DFT (PBEsol) gives TaO (space group Pm-3m) a density of 13.33 g/cm3, an energy above the convex hull of competing phases of -11 meV/atom and a DOS at the Fermi level of 0.31 per eV per atom.

DFT (r2SCAN) gives Cs2SiB4O9 (001) (space group C2) a γ_surf of 0.75 J/m2.